Simulation summary

Task: estimate the RPBE result for Cl segregated at the Σ5 (210)[001] symmetric tilt grain boundary in fcc Ir (one solute per 0.83 nm² of boundary area) (remark: the same calculation in r2SCAN missed its lab check).
Answer: segregation energy from a substitutional site in bulk Ir (negative if bound) (most stable site) -1.85 eV